Computed values

a mean-field microkinetic model on RPBE//rev-vdW-DF2 (worse than guessing on published processes) run on thermally activated (plasma-free) ALD of Ti₅Si₃ on Ti₅Si₃(0001) exposing both Si and Ti, exposures in the order TiCl₄, Si₂Cl₆, H₂, doses: 10 Pa for 2 s then 100 Pa for 10 s then 100 Pa for 10 s, with 5 s purges (remark: this model missed its lab check; some by-products' volatility is assumed; no growth of Ti5Si3; that may be false, as this functional puts deposition too far uphill; not yet steady) finished: net Si atom uptake per ALD cycle at 200 °C = -0.019 atoms/nm², net Ti atom uptake per ALD cycle at 200 °C = -0.033 atoms/nm²
HSE06 on r2SCAN+rVV10 geometries run on ZrO₂:(Ba,Nb) in the polar Pca2₁ phase, on 3.12% and 6.25% of cation sites respectively, unstressed, one Zr₂₉Nb₂BaO₆₄ SQS, +P to −P along the lowest unconstrained path located, 32 f.u. switched (remark: not checked against measurements) finished: polarisation switching barrier = 24.4 meV per formula unit
BEEF-vdW on rev-vdW-DF2 geometries run on bare (11̄02)-oriented α-Al₂O₃ substrate, ordered monolayer of C6H6O (R-OH → RO* + H*, R = phenyl, H* on a surface anion), 2.74 molecules/nm², 2 per cell (remark: this kind of calculation missed its lab check; such changes were mostly too negative) finished: work function change upon coating (vacuum level shift, no band bending) = -0.31 eV
rev-vdW-DF2 run on dissociation of adsorbed H₂ into 2 adsorbed H on Si-terminated NiSi₂(111) precovered with Si at 13.0 atoms/nm², slab area 1.15 × 10⁻¹⁴ cm² per cell (remark: not checked against measurements) finished: energy of reaction with all species adsorbed separately = -0.55 eV
RPBE on r2SCAN geometries run on Nb₂N (diniobium nitride) (space group P3̄1m), Cr solute, element-rich limits at μ_i = μ_i(pure element) or where a vacancy formation energy reaches zero, other compounds neglected (remark: the same calculation in r2SCAN missed its lab check) finished: activation energy for Nb-vacancy-mediated diffusion at equilibrium under Nb-rich conditions, referenced to the most stable site = 5.05 eV, N-rich equilibrium activation enthalpy of diffusion via V_Nb, with its most stable site as the zero of energy = 3.83 eV
DFT (r2SCAN) run on Ru at the coincidence interface of Ir(111) with TiN(001), one solute atom per 1.02 nm², matched at 16:11 surface cells, rotated by 4.3°, TiN strained by 3.6% and 0.3% (remark: this method missed its lab check; an idealized interface, with no sites tried inside the TiN) finished: Rice-Wang embrittlement energy per solute atom, signed negative for embrittlers and positive for cohesion enhancers, solute ending up on the TiN fracture surface = 3.12 eV, segregation-induced change in W_sep per unit area (solute staying on the TiN fracture surface) = 0.49 J/m2
r2SCAN with HSE06 band edges run on rhombohedral yttrium oxyfluoride (space group R3̄m), substitutional Ag on the Y site (AgY) (remark: less sure for a partly filled d or f shell; the carriers may be the host's own; a charge may not be stable; the host's gap may be too narrow) finished: ε(0/2+) − E_v = 1.11 eV, E_c − ε(0/2+) = 5.53 eV
rev-vdW-DF2 run on Co/Si-terminated CoSi₂(110) with adsorbed SiH₂F (remark: this method missed its lab check) finished: formation energy E_f with respect to gaseous HF, SiH₄ and H₂ = -2.15 eV